Simulation summary

| Formula | Functional | Remark | Average Born dynamical charge of hafnium [e] | Average Born dynamical charge of lanthanum [e] | Average Born dynamical charge of oxygen [e] |
|---|---|---|---|---|---|
| 90.1HfO2–9.9La2O3 glass (mol%) | r²SCAN+rVV10 | a learned potential made the glass | 4.93 | 4.30 | -2.52 |